We ran HSE06 hybrid DFT on Zn(La) in hexagonal lanthanum oxide in P-3m1 (net magnetization 2 μB (q = +1), 1 μB (q = 0)) (remark: the same atoms are lower as another defect; the host itself traps this carrier about as well) and found that its transition level above valence band (+1/0) is 0.64 eV and its transition level below conduction band (+1/0) is 4.60 eV.